Simulation summary

Within r2SCAN on r2SCAN+rVV10 geometries, 2H-WS2 (P63/mmc) with a substitutional Tc_W density of 7.7×10²⁰ cm⁻³ (4.17% of the W sublattice) (bulk layered crystal, periodic array of neutral dopants, at the undoped r2SCAN+rVV10 lattice, site symmetry mm2, no spin-orbit coupling) (remark: not checked against measurements; another form is close in energy, and other methods may prefer it; the conduction band edge is ill-defined) is found to have a ΔE on doping of the lowest split CBM level (minority spin) of -0.206 eV, a minority-spin spectral weight of the lowest CBM sublevel of 22 %, a ΔE on doping, 2nd-lowest split CBM level (minority spin) of -0.077 eV, a minority-spin spectral weight carried by the second-lowest level arising from the splitting of the conduction band minimum (CBM) of 14 %, a minority-spin ΔECB of the third-lowest split conduction band edge level on doping of 0.010 eV and a spectral weight of the third-lowest level into which the conduction band edge splits, minority spin of 40 %.
C-doped InSb (F-43m, 2.3×10²⁰ cm⁻³, 1.56% of Sb sites substituted) (periodic array of neutral dopants, at the undoped r2SCAN+rVV10 lattice, no spin-orbit coupling) was studied in LAK on r2SCAN geometries (remark: not checked against measurements), where its shift of the lowest split CBM level upon doping equals -0.132 eV, its spectral weight of the lowest level formed by splitting of the conduction band edge Ec equals 86 %, its doping-induced energy shift of the second level from the bottom of the split CB edge manifold equals 0.477 eV and its CB-edge spectral weight in the 2nd-lowest split level equals 10 %.
Within r2SCAN meta-GGA, rhombohedral InGaZnO4 (R3m) with Pb substituting for 11.1% of the In (1.4×10²¹ dopants per cm³) (crystal with Ga and Zn in separate layers, periodic array of neutral dopants, at the undoped r2SCAN lattice, no spin-orbit coupling) (remark: not checked against measurements; its carriers are neither clearly free nor bound; the conduction band edge is ill-defined) is found to have a lowest majority-spin CBM sublevel shift (doped minus undoped) of -0.754 eV, a spectral weight (lowest level of the split CB edge, majority spin) of 59 %, a ΔE on doping (2nd-lowest sublevel of the split CB edge, majority spin) of 0.770 eV and a w2 of the split conduction band minimum (majority spin) of 40 %.
Within r2SCAN meta-GGA, C-doped AlAs (F-43m, 6.8×10²⁰ cm⁻³, 3.12% of As sites substituted) (periodic array of neutral dopants, at the undoped r2SCAN lattice, no spin-orbit coupling) (remark: not checked against measurements) is found to have a shift of the lowest split CBM level upon doping of 0.000 eV, a spectral weight of the lowest level formed by splitting of the conduction band edge Ec of 66 %, a doping-induced energy shift of the second level from the bottom of the split CB edge manifold of 0.099 eV and a CB-edge spectral weight in the 2nd-lowest split level of 31 %.
cubic BN (F-43m) with Se on 1.56% of the N sites (1.3×10²¹ cm⁻³) (periodic array of neutral dopants, at the undoped r2SCAN lattice, no spin-orbit coupling) was studied in HSE06 on r2SCAN geometries (remark: not checked against measurements), where its shift of the lowest split CBM level upon doping equals -0.330 eV, its spectral weight of the lowest level formed by splitting of the conduction band edge Ec equals 32 %, its doping-induced energy shift of the second level from the bottom of the split CB edge manifold equals -0.115 eV and its CB-edge spectral weight in the 2nd-lowest split level equals 66 %.
Within LAK on r2SCAN+rVV10 geometries, P-3m1 HfS2 doped with 3.1×10^20 cm^-3 Nb on Hf sites (2.08% substitution) (bulk layered crystal, periodic array of neutral dopants, at the undoped r2SCAN+rVV10 lattice, site symmetry 2/m, no spin-orbit coupling) (remark: not checked against measurements; another form is close in energy, and other methods may prefer it) is found to have a ΔE on doping of the lowest split CBM level (minority spin) of -0.117 eV, a minority-spin spectral weight of the lowest CBM sublevel of 34 %, a ΔE on doping, 2nd-lowest split CBM level (minority spin) of -0.008 eV, a minority-spin spectral weight carried by the second-lowest level arising from the splitting of the conduction band minimum (CBM) of 33 %, a minority-spin ΔECB of the third-lowest split conduction band edge level on doping of 0.049 eV and a spectral weight of the third-lowest level into which the conduction band edge splits, minority spin of 28 %.
the P6₃mc phase of AlN with 1.39% of its nitrogen atoms replaced by tellurium (6.7×10²⁰ cm⁻³) (periodic array of neutral dopants, at the undoped r2SCAN lattice, site symmetry m, no spin-orbit coupling) was studied in TASK on r2SCAN geometries (remark: not checked against measurements), where its ΔE on doping of the lowest split CBM level (minority spin) equals -0.118 eV, its minority-spin spectral weight of the lowest CBM sublevel equals 78 %, its ΔE on doping, 2nd-lowest split CBM level (minority spin) equals 0.407 eV and its minority-spin spectral weight carried by the second-lowest level arising from the splitting of the conduction band minimum (CBM) equals 13 %.
C-doped InSb (F-43m, 4.5×10²⁰ cm⁻³, 3.12% of In sites substituted) (periodic array of neutral dopants, at the undoped r2SCAN+rVV10 lattice, no spin-orbit coupling) was studied in TASK on r2SCAN geometries (remark: not checked against measurements; its carriers are neither clearly free nor bound; the conduction band edge is ill-defined), where its shift of the lowest split CBM level upon doping equals -0.686 eV, its spectral weight of the lowest level formed by splitting of the conduction band edge Ec equals 50 %, its doping-induced energy shift of the second level from the bottom of the split CB edge manifold equals 0.435 eV and its CB-edge spectral weight in the 2nd-lowest split level equals 40 %.
α-Ga2O3 (R-3c) doped with Ce on 6.25% of the Ga sites (2.6×10²¹ cm⁻³) (periodic array of neutral dopants, at the undoped r2SCAN lattice, no spin-orbit coupling) was studied in TASK on r2SCAN geometries (remark: not checked against measurements; dopant states pin the Fermi level, so the carrier count is an estimate), where its lowest majority-spin CBM sublevel shift (doped minus undoped) equals 0.211 eV, its spectral weight (lowest level of the split CB edge, majority spin) equals 78 %, its ΔE on doping (2nd-lowest sublevel of the split CB edge, majority spin) equals 0.467 eV and its w2 of the split conduction band minimum (majority spin) equals 8 %.
Ti-doped 2H-WSe2 (P63/mmc, 12.5% of W sites substituted, 2.0×10²¹ cm⁻³) (bulk layered crystal, periodic array of neutral dopants, at the undoped r2SCAN+rVV10 lattice, no spin-orbit coupling) was studied in HSE06 on r2SCAN+rVV10 geometries (remark: not checked against measurements), where its shift of the lowest split CBM level upon doping equals 0.069 eV, its spectral weight of the lowest level formed by splitting of the conduction band edge Ec equals 63 %, its doping-induced energy shift of the second level from the bottom of the split CB edge manifold equals 0.302 eV and its CB-edge spectral weight in the 2nd-lowest split level equals 25 %.
BP (space group F-43m) doped with C to 1.3×10²¹ cm⁻³ (3.12% substitution of B) (periodic array of neutral dopants, at the undoped r2SCAN lattice, no spin-orbit coupling) was studied in TASK on r2SCAN geometries (remark: not checked against measurements), where its shift of the lowest split CBM level upon doping equals -0.185 eV, its spectral weight of the lowest level formed by splitting of the conduction band edge Ec equals 75 %, its doping-induced energy shift of the second level from the bottom of the split CB edge manifold equals 0.035 eV and its CB-edge spectral weight in the 2nd-lowest split level equals 18 %.
C-doped GaSb (F-43m, 2.7×10²⁰ cm⁻³, 1.56% of Ga sites substituted) (periodic array of neutral dopants, at the undoped r2SCAN+rVV10 lattice, no spin-orbit coupling) was studied in LAK on r2SCAN geometries (remark: not checked against measurements; the conduction band edge is ill-defined), where its shift of the lowest split CBM level upon doping equals -0.805 eV, its spectral weight of the lowest level formed by splitting of the conduction band edge Ec equals 18 %, its doping-induced energy shift of the second level from the bottom of the split CB edge manifold equals 0.060 eV, its CB-edge spectral weight in the 2nd-lowest split level equals 68 %, its doping-induced shift of the third-lowest sublevel of the split conduction band edge equals 0.288 eV and its spectral weight of level 3 (third-lowest in energy) of the split conduction band edge equals 10 %.
SiGe (space group F-43m) doped with Mn to 1.5×10²¹ cm⁻³ (6.25% substitution of Ge) (ordered alloy, periodic array of neutral dopants, at the undoped r2SCAN lattice, no spin-orbit coupling) was studied in HSE06 on r2SCAN geometries (remark: not checked against measurements; its carriers are neither clearly free nor bound), where its ΔE on doping of the lowest split CBM level (minority spin) equals -0.063 eV, its minority-spin spectral weight of the lowest CBM sublevel equals 82 %, its ΔE on doping, 2nd-lowest split CBM level (minority spin) equals 0.766 eV and its minority-spin spectral weight carried by the second-lowest level arising from the splitting of the conduction band minimum (CBM) equals 7 %.
In-site-doped In2O3 (Ia-3) with [Mo]/([Mo] + [In]) = 3.12% (9.5×10²⁰ cm⁻³) (periodic array of neutral dopants, site beside 6 O, at the undoped r2SCAN lattice, site symmetry -3, no spin-orbit coupling) was studied in LAK on r2SCAN geometries (remark: not checked against measurements; another form is close in energy, and other methods may prefer it; dopant states pin the Fermi level, so the carrier count is an estimate), where its lowest majority-spin CBM sublevel shift (doped minus undoped) equals 0.023 eV, its spectral weight (lowest level of the split CB edge, majority spin) equals 81 %, its ΔE on doping (2nd-lowest sublevel of the split CB edge, majority spin) equals 0.299 eV and its w2 of the split conduction band minimum (majority spin) equals 17 %.
GaP (F-43m) with C on 6.25% of the Ga sites (1.5×10²¹ cm⁻³) (periodic array of neutral dopants, at the undoped r2SCAN lattice, no spin-orbit coupling) was studied in LAK on r2SCAN geometries (remark: not checked against measurements; the conduction band edge is ill-defined), where its ΔE on doping of the lowest split CBM level (minority spin) equals -0.443 eV, its minority-spin spectral weight of the lowest CBM sublevel equals 21 %, its ΔE on doping, 2nd-lowest split CBM level (minority spin) equals -0.032 eV and its minority-spin spectral weight carried by the second-lowest level arising from the splitting of the conduction band minimum (CBM) equals 61 %.
2H-MoTe2 (P63/mmc) with Sn on 4.17% of the Mo sites (5.4×10²⁰ cm⁻³) (bulk layered crystal, periodic array of neutral dopants, at the undoped r2SCAN+rVV10 lattice, no spin-orbit coupling) was studied in r2SCAN on r2SCAN+rVV10 geometries (remark: not checked against measurements), where its lowest majority-spin CBM sublevel shift (doped minus undoped) equals -0.307 eV, its spectral weight (lowest level of the split CB edge, majority spin) equals 12 %, its ΔE on doping (2nd-lowest sublevel of the split CB edge, majority spin) equals -0.107 eV, its w2 of the split conduction band minimum (majority spin) equals 13 %, its change on doping of the energy of the third-lowest level split off the conduction band edge, majority-spin channel equals -0.033 eV and its majority-spin spectral weight of the third-lowest split conduction-band-edge level equals 36 %.
Ge-doped GaSb (F-43m, 2.7×10²⁰ cm⁻³, 1.56% of Ga sites substituted) (periodic array of neutral dopants, at the undoped r2SCAN+rVV10 lattice, no spin-orbit coupling) was studied in LAK on r2SCAN geometries (remark: not checked against measurements; the conduction band edge is ill-defined), where its shift of the lowest split CBM level upon doping equals -0.250 eV, its spectral weight of the lowest level formed by splitting of the conduction band edge Ec equals 32 %, its doping-induced energy shift of the second level from the bottom of the split CB edge manifold equals 0.028 eV and its CB-edge spectral weight in the 2nd-lowest split level equals 62 %.
Within r2SCAN meta-GGA, heavily Se-doped 4H-SiC (P6_3mc) with 6.25% substitution on the C sublattice (3.0×10²¹ cm⁻³) (periodic array of neutral dopants, site beside 4 Si (hexagonal), at the undoped r2SCAN lattice, site symmetry 3m, no spin-orbit coupling) (remark: not checked against measurements; the structure may be peculiar to so small a cell; another form is close in energy, and other methods may prefer it; the conduction band edge is ill-defined) is found to have a shift of the lowest split CBM level upon doping of -2.563 eV, a spectral weight of the lowest level formed by splitting of the conduction band edge Ec of 11 %, a doping-induced energy shift of the second level from the bottom of the split CB edge manifold of -0.357 eV, a CB-edge spectral weight in the 2nd-lowest split level of 16 %, a doping-induced shift of the third-lowest sublevel of the split conduction band edge of -0.084 eV and a spectral weight of level 3 (third-lowest in energy) of the split conduction band edge of 40 %.
2H-WS2 (P63/mmc) with a substitutional Te_S density of 7.7×10²⁰ cm⁻³ (2.08% of the S sublattice) (bulk layered crystal, periodic array of neutral dopants, at the undoped r2SCAN+rVV10 lattice, no spin-orbit coupling) was studied in r2SCAN on r2SCAN+rVV10 geometries (remark: not checked against measurements), where its shift of the lowest split CBM level upon doping equals -0.047 eV, its spectral weight of the lowest level formed by splitting of the conduction band edge Ec equals 73 %, its doping-induced energy shift of the second level from the bottom of the split CB edge manifold equals 0.030 eV and its CB-edge spectral weight in the 2nd-lowest split level equals 25 %.
Within HSE06 on r2SCAN geometries, 3C-SiC (F-43m) with Tl on 3.12% of the C sites (1.5×10²¹ cm⁻³) (periodic array of neutral dopants, at the undoped r2SCAN lattice, no spin-orbit coupling) (remark: not checked against measurements; the conduction band edge is ill-defined) is found to have a ΔE on doping of the lowest split CBM level (minority spin) of -0.371 eV, a minority-spin spectral weight of the lowest CBM sublevel of 30 %, a ΔE on doping, 2nd-lowest split CBM level (minority spin) of 0.216 eV and a minority-spin spectral weight carried by the second-lowest level arising from the splitting of the conduction band minimum (CBM) of 63 %.
C-doped GaSb (F-43m, 5.5×10²⁰ cm⁻³, 3.12% of Sb sites substituted) (periodic array of neutral dopants, at the undoped r2SCAN+rVV10 lattice, no spin-orbit coupling) was studied in TASK on r2SCAN geometries (remark: not checked against measurements; the conduction band edge is ill-defined), where its shift of the lowest split CBM level upon doping equals -0.415 eV, its spectral weight of the lowest level formed by splitting of the conduction band edge Ec equals 57 %, its doping-induced energy shift of the second level from the bottom of the split CB edge manifold equals 0.212 eV and its CB-edge spectral weight in the 2nd-lowest split level equals 36 %.
Within r2SCAN on r2SCAN+rVV10 geometries, 2H-WS2 (P63/mmc) with a substitutional Sb_S density of 7.7×10²⁰ cm⁻³ (2.08% of the S sublattice) (bulk layered crystal, periodic array of neutral dopants, at the undoped r2SCAN+rVV10 lattice, no spin-orbit coupling) (remark: not checked against measurements) is found to have a shift of the lowest split CBM level upon doping of -0.006 eV, a spectral weight of the lowest level formed by splitting of the conduction band edge Ec of 87 %, a doping-induced energy shift of the second level from the bottom of the split CB edge manifold of 0.112 eV and a CB-edge spectral weight in the 2nd-lowest split level of 10 %.
Within HSE06 on r2SCAN geometries, hexagonal SiC (4H, P6₃mc) containing 7.6×10²⁰ Se atoms/cm³ in place of 1.56% of the Si atoms (periodic array of neutral dopants, site beside 4 C (quasi-cubic), at the undoped r2SCAN lattice, site symmetry 3m, no spin-orbit coupling) (remark: not checked against measurements; another form is close in energy, and other methods may prefer it) is found to have a shift of the lowest split CBM level upon doping of -0.114 eV, a spectral weight of the lowest level formed by splitting of the conduction band edge Ec of 78 %, a doping-induced energy shift of the second level from the bottom of the split CB edge manifold of 0.087 eV and a CB-edge spectral weight in the 2nd-lowest split level of 13 %.
Within LAK on r2SCAN geometries, MgZnO2 (Pmc2₁) containing 6.6×10²⁰ cm⁻³ Ge dopants on Zn sites (Ge occupancy of 3.12% of the Zn sites) (ordered alloy, periodic array of neutral dopants, at the undoped r2SCAN lattice, site symmetry m, no spin-orbit coupling) (remark: not checked against measurements; another form is close in energy, and other methods may prefer it; the conduction band edge is ill-defined) is found to have a shift of the lowest split CBM level upon doping of -1.278 eV, a spectral weight of the lowest level formed by splitting of the conduction band edge Ec of 18 %, a doping-induced energy shift of the second level from the bottom of the split CB edge manifold of 0.223 eV and a CB-edge spectral weight in the 2nd-lowest split level of 80 %.
BAs (F-43m) with S on 3.12% of the As sites (1.1×10²¹ cm⁻³) (periodic array of neutral dopants, at the undoped r2SCAN lattice, no spin-orbit coupling) was studied in r2SCAN meta-GGA (remark: not checked against measurements), where its shift of the lowest split CBM level upon doping equals -0.112 eV, its spectral weight of the lowest level formed by splitting of the conduction band edge Ec equals 87 %, its doping-induced energy shift of the second level from the bottom of the split CB edge manifold equals -0.051 eV and its CB-edge spectral weight in the 2nd-lowest split level equals 9 %.
MgZnO2 (Pmc21) with W on 6.25% of the Mg sites (1.3×10²¹ cm⁻³) (ordered alloy, periodic array of neutral dopants, at the undoped r2SCAN lattice, site symmetry m, no spin-orbit coupling) was studied in HSE06 on r2SCAN geometries (remark: not checked against measurements; another form is close in energy, and other methods may prefer it; the conduction band edge is ill-defined), where its ΔE on doping of the lowest split CBM level (minority spin) equals -0.878 eV, its minority-spin spectral weight of the lowest CBM sublevel equals 57 %, its ΔE on doping, 2nd-lowest split CBM level (minority spin) equals 0.719 eV and its minority-spin spectral weight carried by the second-lowest level arising from the splitting of the conduction band minimum (CBM) equals 41 %.
2H-MoTe2 (P63/mmc) with a substitutional Ru_Mo density of 5.4×10²⁰ cm⁻³ (4.17% of the Mo sublattice) (bulk layered crystal, periodic array of neutral dopants, at the undoped r2SCAN+rVV10 lattice, site symmetry mm2, no spin-orbit coupling) was studied in LAK on r2SCAN+rVV10 geometries (remark: not checked against measurements; another form is close in energy, and other methods may prefer it), where its shift of the lowest split CBM level upon doping equals 0.004 eV, its spectral weight of the lowest level formed by splitting of the conduction band edge Ec equals 72 %, its doping-induced energy shift of the second level from the bottom of the split CB edge manifold equals 0.198 eV and its CB-edge spectral weight in the 2nd-lowest split level equals 12 %.
Within TASK on r2SCAN geometries, hexagonal SiC (4H, P6₃mc) containing 7.6×10²⁰ Pb atoms/cm³ in place of 1.56% of the Si atoms (periodic array of neutral dopants, site beside 4 C (hexagonal), at the undoped r2SCAN lattice, site symmetry 3m, no spin-orbit coupling) (remark: not checked against measurements; another form is close in energy, and other methods may prefer it) is found to have a shift of the lowest split CBM level upon doping of -0.011 eV, a spectral weight of the lowest level formed by splitting of the conduction band edge Ec of 31 %, a doping-induced energy shift of the second level from the bottom of the split CB edge manifold of 0.033 eV and a CB-edge spectral weight in the 2nd-lowest split level of 63 %.
2H-MoS2 (P63/mmc) with a substitutional Sn_Mo density of 7.7×10²⁰ cm⁻³ (4.17% of the Mo sublattice) (bulk layered crystal, periodic array of neutral dopants, at the undoped r2SCAN+rVV10 lattice, site symmetry mm2, no spin-orbit coupling) was studied in HSE06 on r2SCAN+rVV10 geometries (remark: not checked against measurements; another form is close in energy, and other methods may prefer it), where its lowest majority-spin CBM sublevel shift (doped minus undoped) equals -0.446 eV, its spectral weight (lowest level of the split CB edge, majority spin) equals 9 %, its ΔE on doping (2nd-lowest sublevel of the split CB edge, majority spin) equals -0.174 eV, its w2 of the split conduction band minimum (majority spin) equals 11 %, its change on doping of the energy of the third-lowest level split off the conduction band edge, majority-spin channel equals -0.132 eV and its majority-spin spectral weight of the third-lowest split conduction-band-edge level equals 12 %.
Within HSE06 on r2SCAN geometries, AlSb (space group F-43m) doped with Ge to 1.1×10²¹ cm⁻³ (6.25% substitution of Al) (periodic array of neutral dopants, at the undoped r2SCAN+rVV10 lattice, no spin-orbit coupling) (remark: not checked against measurements; its carriers are neither clearly free nor bound; the conduction band edge is ill-defined) is found to have a ΔE on doping of the lowest split CBM level (minority spin) of -0.386 eV, a minority-spin spectral weight of the lowest CBM sublevel of 25 %, a ΔE on doping, 2nd-lowest split CBM level (minority spin) of 0.055 eV and a minority-spin spectral weight carried by the second-lowest level arising from the splitting of the conduction band minimum (CBM) of 73 %.
Within LAK on r2SCAN geometries, BP (space group F-43m) doped with Sn to 2.7×10²¹ cm⁻³ (6.25% substitution of B) (periodic array of neutral dopants, at the undoped r2SCAN lattice, no spin-orbit coupling) (remark: not checked against measurements) is found to have a shift of the lowest split CBM level upon doping of -0.235 eV, a spectral weight of the lowest level formed by splitting of the conduction band edge Ec of 86 %, a doping-induced energy shift of the second level from the bottom of the split CB edge manifold of 0.409 eV and a CB-edge spectral weight in the 2nd-lowest split level of 8 %.
MgZnO2:Mo (space group Pmc2₁) with Mo substituting 6.25% of Zn, [Mo_Zn] = 1.3×10²¹ cm⁻³ (ordered alloy, periodic array of neutral dopants, at the undoped r2SCAN lattice, site symmetry 1, no spin-orbit coupling) was studied in TASK on r2SCAN geometries (remark: not checked against measurements; another form is close in energy, and other methods may prefer it; the conduction band edge is ill-defined), where its lowest majority-spin CBM sublevel shift (doped minus undoped) equals -1.030 eV, its spectral weight (lowest level of the split CB edge, majority spin) equals 20 %, its ΔE on doping (2nd-lowest sublevel of the split CB edge, majority spin) equals 0.224 eV and its w2 of the split conduction band minimum (majority spin) equals 68 %.